Computed values

GGA-PBEsol predicts that ordered BaPbHf₁.₅Zr₀.₅O₆ (P-4m2, tetragonal) (remark: doubtful: the cell and its end members may not have kept one structure) has an alloy formation enthalpy from the Fm-3m parent compounds BaPbHf₂O₆ and BaPbZr₂O₆ of -0.037 meV per atom.